{"formula": "Pm-3m ThTe(110) on Fd-3m C(111)", "xc": "r²SCAN+rVV10", "shortest nearest-neighbor distance across the interface [Å]": 2.29}
{"formula": "Pm-3m TaIr₃ (110) deposited on R-3m La₂GeI₂ (0001)", "xc": "r²SCAN+rVV10", "shortest nearest-neighbor distance across the interface [Å]": 2.65, "interfacial dipole shift [eV]": 0.10}
{"formula": "I4/mmm In(101) on P3121 Te(10-10)", "xc": "r²SCAN+rVV10", "shortest nearest-neighbor distance across the interface [Å]": 2.89, "interfacial dipole shift [eV]": -0.87}
{"formula": "I4/mmm In (001) deposited on P-31m CaSb₂O₆ (10-12)", "xc": "r²SCAN+rVV10", "shortest nearest-neighbor distance across the interface [Å]": 2.10, "interfacial dipole shift [eV]": -0.37}
{"formula": "I4/mmm Pa (110) deposited on P-6m2 InSe (0001)", "xc": "r²SCAN+rVV10", "shortest nearest-neighbor distance across the interface [Å]": 2.82, "interfacial dipole shift [eV]": -1.71}
{"formula": "I-42d MgSiAs₂ (001) deposited on P4mm PbTiO₃ (210)", "xc": "r²SCAN+rVV10", "shortest nearest-neighbor distance across the interface [Å]": 1.65, "interfacial dipole shift [eV]": 0.58}
{"formula": "P4/mmm TiAl (101) deposited on Fm-3m K₂O (111)", "xc": "r²SCAN+rVV10", "shortest nearest-neighbor distance across the interface [Å]": 3.42, "interfacial dipole shift [eV]": 2.33}
{"formula": "Fm-3m Co₂MnSi (110) deposited on Fm-3m Co₂MnGa (110)", "xc": "r²SCAN+rVV10", "shortest nearest-neighbor distance across the interface [Å]": 2.36, "interfacial contact potential [eV]": -0.03}
{"formula": "Im-3m Fe (110) deposited on P6₃/mmc WS₂ (0001)", "xc": "r²SCAN+rVV10", "shortest nearest-neighbor distance across the interface [Å]": 2.24, "interfacial dipole shift [eV]": 0.46}
{"formula": "Cmcm SrSn (001) deposited on P2₁2₁2₁ Rb₂S₅ (001)", "xc": "r²SCAN+rVV10", "shortest nearest-neighbor distance across the interface [Å]": 2.48, "interfacial dipole shift [eV]": 0.06}
{"formula": "Pm-3m ScAl3(100) on I-42d CaGeN2(100)", "xc": "r²SCAN+rVV10", "shortest nearest-neighbor distance across the interface [Å]": 1.83, "interfacial dipole shift [eV]": 0.34}
{"formula": "Fm-3m TbAs(100) on P21/m ZrS3(001)", "xc": "r²SCAN+rVV10", "shortest nearest-neighbor distance across the interface [Å]": 3.08, "interfacial dipole shift [eV]": -0.77}
{"formula": "Pnma ZrGe (001) deposited on P2₁/m Bi₂In₄S₉ (101)", "xc": "r²SCAN+rVV10", "shortest nearest-neighbor distance across the interface [Å]": 2.25, "interfacial dipole shift [eV]": 0.16}
{"formula": "Fm-3m Al (100) deposited on P6₂22 CrSi₂ (10-10)", "xc": "r²SCAN+rVV10", "shortest nearest-neighbor distance across the interface [Å]": 2.43}
{"formula": "Fd-3m LaMg₂ (111) deposited on R3m MoS₂ (0001)", "xc": "r²SCAN+rVV10", "shortest nearest-neighbor distance across the interface [Å]": 2.57, "interfacial dipole shift [eV]": -1.64}
{"formula": "Cmcm SrSn(010) on P-421c Pd4Se(100)", "xc": "r²SCAN+rVV10", "shortest nearest-neighbor distance across the interface [Å]": 2.54, "interfacial contact potential [eV]": -2.70}